DFT results

Compound, System, Theory, Remark, Result
Si(111) with one H bonded to every outermost Si atom, "etch step (*Si)GeBr3 + H(g) → *Si• + GeHBr3(g) (H• breaking the last Ge-Si back bond, from the Ge side), A = 1.15 nm² per surface cell", r2SCAN+rVV10, not checked against measurements; its electronic state is in doubt, "reaction energy (from the separated reactants to the adsorbed products, before desorption) -0.88 eV; desorption energy of the gaseous product 0.35 eV"
reaction Co(CO)2* → Co(CO)* + CO* on Co/Si-terminated CoSi(100) precovered with 8.5 SiCl per nm², lateral cell area: 1.17 nm², rev-vdW-DF2, "this method puts whole depositions too far uphill; the layer rearranges into a higher form than its reference, and a lower one may exist; the search may have missed a lower arrangement of the layer", reaction energy (each species adsorbed separately) -1.08 eV
"H-covered Si(001)-2×1, with one P atom as the first atom's partner in its dimer", "reaction H* + H* → H2(g) (recombinative desorption) at neighbouring atoms of two dimers in one row (Si-H and Si-H), no H on P, 2.36 nm² cell", HSE06-D3(BJ)//r2SCAN+rVV10, not checked against measurements, "reaction energy (to the separated products) 2.35 eV; reaction energy (to the adsorbed products, before desorption) 2.28 eV; desorption energy of the gaseous product 0.08 eV"
amorphous SiO2 surface bearing 4.1 OH groups per nm², "reaction O-H* + SiMe2(nOct)(NMe2) → O-SiMe2(nOct)* + HNMe2 (SiMe2(nOct)(NMe2) = (dimethylamino)dimethyl(octyl)silane), slab cell with a surface area of 2.90 nm²", HSE06-D3(BJ)//r2SCAN+rVV10, not checked against measurements; one patch of a glass that a learned potential made; the slab has a lower form, "reaction energy (from the separated reactants to the separated products) -1.20 eV; reaction energy (from the separated reactants to the separated products, with the surface annealed) -1.31 eV"
Co(0001) with its terrace covered by 1.2 Cl per nm², "etch step *CoCl2 + *Cl → CoCl3(g) (the Co is an adatom, and takes Cl from the terrace), A = 0.84 nm² per surface cell", RPBE//r2SCAN+rVV10, not checked against measurements; the open-shell product is less sure, reaction energy (to the separated products) 2.71 eV; desorption energy of the gaseous product 2.38 eV
hydrogenated amorphous silicon carbonitride (SiCN:H) with 39% H (modelled as Si36N22C28H54), "reaction Si-H + H2S → Si-SH + H2 of one molecule with one Si-H bond, at one 1.49 Å bond picked for a low transition state, with the attacked Si bonded to 1 H, 2 N and 1 C, and the leaving H to 1 Si", rev-vdW-DF2 on r2SCAN+rVV10 geometries, the same calculation in r2SCAN+rVV10 missed its lab check on reaction energies; the glass is a bond-switching model, "reaction energy (from the free gas and the empty glass, with the by-product removed to the gas, negative if favourable) -0.63 eV"
elementary step CH2CCH2* + * → CH2CCH* + H* on θ-CuAl2(001) with Al termination, -, r2SCAN+rVV10//rev-vdW-DF2, not checked against measurements, reaction energy (each species adsorbed separately) 0.46 eV
Ir(CH2CHCHCH2)(ads) → Ir(CH2CHCCH2)(ads) + H(ads) on the Ir(111) surface, -, rev-vdW-DF2, this method puts whole depositions too far uphill, reaction energy (each species adsorbed separately) 0.17 eV
CFO(ads) → CF(ads) + O(ads) on the Ru(0001) surface, -, rev-vdW-DF2, not checked against measurements, reaction energy (each species adsorbed separately) -0.97 eV
vitreous Al2SiO5, "reaction Si-O + H2O → Si-OH + H-O of one molecule with one Si-O bond, site-averaged over 3 representative bonds", rev-vdW-DF2 on r2SCAN+rVV10 geometries, the same calculation in r2SCAN+rVV10 missed its lab check on reaction energies; a learned potential made the glass; the search is unsure in glasses with a metal; at some sites the attacked bond doesn't fully break, "reaction energy (from the free gas and the empty glass, negative if favourable) 0.67 eV"
step in which adsorbed CH2C(O)CCHCHC and adsorbed O react to give adsorbed CHC(O)CCHCHC and adsorbed OH on Rh(211), -, RPBE//rev-vdW-DF2, not checked against measurements, reaction energy (each species adsorbed separately) 0.04 eV
"Cu (111), bare", "reaction Hacac → acac* + H* (by O-H scission; Hacac = acetylacetone (enol)), slab cell with a surface area of 0.88 nm²", RPBE//r2SCAN+rVV10, not checked against measurements, "reaction energy (from the separated reactants to the adsorbed products, with the surface annealed) 1.01 eV"